Calculations on Sn2MnTiO8 [Immm] with r2SCAN+rVV10 yield a net magnetization of 0.25 μB/atom.